Calculated properties

PBEsol gives Al2 Au1 in Fm-3m, cubic (remark: not checked against measurements) an E_f(Schottky) per formula unit, defects at infinite separation of 5.18 eV, a formation energy of a well-separated antisite pair of 2.67 eV, an Au Frenkel pair formation energy for well-separated defects of 3.20 eV and an Al Frenkel pair formation energy for well-separated defects of 2.93 eV.